r2SCAN+U run on CrVO4-type VPO4 (Cmcm) finished: negative of the reaction energy with ice = 0.26 eV per molecule
Meep, on r2SCAN with the gap of HSE06 run on Gd3 O7 Sb1 (Cmcm, No. 63) finished: wire-grid polarizer extinction ratio at 193 nm = 11.4 dB, transmission of the wire grid at 193 nm = 46 %
DFT-r2SCAN run on La3B2N4 (Immm) finished: r2SCAN resistivity of a square wire of width 8 nm at 300 K, including any spin-orbit correction = 64.8 μΩ cm, Drude relaxation time at 300 K (r2SCAN, with any spin-orbit correction) = 25.5 fs, r2SCAN Ziman electron-phonon resistivity at 77 K, SOC-corrected where applicable = 3.51 μΩ cm, plasma frequency (r2SCAN, with any SOC correction) = 2.46 eV, phonon-limited (1/ρ)(dρ/dT) at T = 300 K = 0.432 % per K, resistivity anisotropy ρ_max/ρ_min (r2SCAN, with any spin-orbit correction) = 3.26
phonons at Γ and the response to a field (r2SCAN+U) run on TiNb3O6 (R-3) finished: low-frequency dielectric constant used as input to AMSET = 21.0, effective polar phonon energy = 66 meV
DFT-r2SCAN run on SmRh3C (Pm-3m), (211) surface finished: E_surf = 1.91 J/m^2
DFT-r2SCAN run on Sc3TiNi4 (P4/mmm) finished: elastic shear modulus = 51 GPa, Young's modulus = 135 GPa
HSE06 with independent particles run on RbSm2CuSe4 (Cmcm) finished: independent-particle optical dielectric constant from the HSE06 band structure = 6.03, optical absorption coefficient at 248 nm (HSE06 bands) = 62.97 per μm
G0W0@r2SCAN run on C4 Nb1 Ti3 (Cmmm, No. 65) finished: τ_e at 2 eV (G₀W₀) = 10.4 fs, G₀W₀ IMFP for 2 eV electrons = 4.7 nm, G₀W₀ IMFP for 5 eV electrons = 1.4 nm, inelastic lifetime τ of 2 eV holes in the G0W0 approximation = 15.2 fs, inelastic mean free path (IMFP) of 2 eV holes from G₀W₀ = 10.4 nm
DFT-r2SCAN run on HoFeCo (Imma) finished: average volume per atom = 15.7 Å³/atom
ensemble Monte Carlo (on r2SCAN's valleys corrected by HSE06, with an input set by hand) run on CuAu-ordered GaAlAs2 (P-4m2, No. 115), bands: hse06, direction: fastest, kelvin: 300, field: 100, length: 50, deformation: 0.5 (remark: with an input chosen by hand) finished: Monte Carlo electron mobility along the field = 2000 cm²/Vs
an optimally tuned hybrid run on Ca1 Li2 O4 Si1 (I-42m, No. 121) finished: theoretical VBM–CBM gap = 8.92 eV
DFT-HSE06 run on N6 Sr5 Ti2 (C2/c, No. 15) finished: theoretical VBM–CBM gap = 2.66 eV
r2SCAN with independent particles and r2SCANh's gap run on stannite Cu2ZnSiTe4 (I-42m, No. 121), gap: own, wavelength: 589, thickness: 500 finished: spread of the absorption onset energy E_onset between polarisations = 0.11 eV, linear absorption coefficient at a wavelength of 589 nm = 16.72 per μm, theoretical maximum solar cell efficiency for a film 500 nm thick = 27.2 %, IPA optical dielectric constant = 9.76
DFT-r2SCAN run on Be2 N3 P1 (Cmc2_1, No. 36) finished: crystallographic density D_x = 3.23 g/cm^3, ΔE vs. competing phases = -164 meV per atom, cohesive energy = 5.39 eV/atom
Boltzmann equation in the hybrid HSE06, with Lu's mass set to 27 run on Lu2 O5 Ti1 (Ama2, No. 40), temperature: 300, mass of: Lu, mass: 27.0 finished: average κ_L at 300 K (HSE06 BTE, one element's mass modified) = 6.37 W m-1 K-1, maximum directional κ_lat at T = 300 K from the phonon BTE with HSE06 force constants and an artificial mass for one element = 8.00 W m-1 K-1, lattice thermal conductivity along the least conductive direction at 300 K (BTE, HSE06, atomic mass of one element changed) = 5.43 W m-1 K-1, κ_L,max/κ_L,min at 300 K (HSE06 phonon BTE, mass of one element altered) = 1.47, isotopically pure κ_lat at 300 K (orientational average, phonon BTE, HSE06, mass substitution on one element) = 6.38 W m-1 K-1, phonon ⟨Γ/ω⟩ at 300 K (HSE06, BTE, modified mass for one element) = 3.15 %
r2SCAN+rVV10 run on K2Te (Fm-3m) finished: bulk modulus = 15 GPa
DFT-r2SCAN run on fergusonite NdNbO4 (remark: 4f moments left out) finished: net magnetization = 0.00 μB/atom
DFT-r2SCAN run on (130) Gd4 Na1 S5 surface (I4/m, No. 87) finished: WF = 2.29 eV
r2SCAN+U run on Nd3FeO6 (Cmc21), (110) surface finished: E_surf = 1.02 J/m^2
DFT-r2SCAN run on Cu1 Ni7 (Fm-3m, No. 225) finished: elastic shear modulus = 95 GPa, Young's modulus = 249 GPa
phonons alone in r2SCAN, at 300 K run on Th2CN (R-3m) finished: electron MFP at 300 K from r²SCAN = 6.2 nm
r2SCAN+rVV10 run on Ag2 Ga2 S3 Se1 (C2, No. 5) finished: κ_L along the highest-κ direction at 300 K (r2SCAN, BTE) = 0.69 W m-1 K-1
DFT-r2SCAN run on (001) Ga1 Nb5 Sb2 surface (I4/mcm, No. 140) finished: WF = 3.84 eV
r2SCAN+rVV10 run on O19 Sr7 W4 (C2/m, No. 12) finished: elastic shear modulus = 60 GPa, Young's modulus = 153 GPa
DFT-r2SCAN run on rock-salt LaO (Fm-3m) finished: r2SCAN Fermi-surface spread of the superconducting gap Δ_k, including any spin-orbit correction = 22 %, clean-limit London penetration depth (r2SCAN, with any spin-orbit correction) = 43 nm, clean-limit coherence length = 35 nm, electron–phonon coupling constant times mean square phonon energy (r2SCAN, including any spin–orbit correction) = 444 meV², ω_log (r2SCAN, with any SOC correction) = 15.1 meV
DFT-HSE06 run on Cr2 Li2 O12 P3 (P-1, No. 2) finished: theoretical VBM–CBM gap = 0.88 eV
r2SCAN+U run on CuGaO3 (R-3) finished: net magnetization = 0.00 μB/atom
DFT-HSE06 run on Rb4ZrTe4 (P42/nmc) finished: κ_L along a at 300 K (HSE06, BTE) = 0.35 W m-1 K-1, bb component of the lattice thermal conductivity tensor at 300 K (BTE with HSE06 force constants) = 0.35 W m-1 K-1, HSE06 κ_ph(300 K) along the crystallographic c axis from the Peierls–Boltzmann equation = 0.30 W m-1 K-1, phonon mean free path at 50% cumulative lattice thermal conductivity at 300 K (BTE, HSE06) = 13.5 nm, directionally averaged lattice thermal conductivity κ_L of the isotopically pure crystal at 300 K from the HSE06 phonon BTE = 0.34 W m-1 K-1, proportion of heat-carrying phonon scattering due to 4-phonon interactions at 300 K (Peierls-Boltzmann equation, HSE06 hybrid functional) = 19.4 %
vdW-DF3-opt2 run on Cl5 N1 Y4 (C2/m, No. 12) finished: ΔH_f = -2.13 eV/atom
Boltzmann equation in PBEsol run on Ga2 O5 Si1 (P-1, No. 2), temperature: 300, grain: 20 finished: directionally averaged lattice thermal conductivity κ_l at 300 K from the phonon BTE with PBEsol force constants = 7.50 W m-1 K-1, lattice thermal conductivity along the least conductive direction at 300 K (BTE, PBEsol) = 6.53 W m-1 K-1, lattice thermal conductivity anisotropy κ_max/κ_min at 300 K (PBEsol, BTE) = 1.32, mean relative phonon linewidth at 300 K (BTE, PBEsol) = 1.80 %, interband tunnelling share of κ_lat at 300 K (Boltzmann equation, PBEsol functional) = 8.25 %, average lattice thermal conductivity for a grain size of 20 nm at 300 K (BTE, PBEsol) = 2.57 W m-1 K-1
r2SCAN+rVV10 run on Ge1 Ir1 Y1 (Pnma, No. 62) finished: bulk modulus = 149 GPa
DFT-r2SCAN run on Cu3 Lu2 Ru1 Si4 (Pma2, No. 28), NM calculation finished: average volume per atom = 15.3 Å³/atom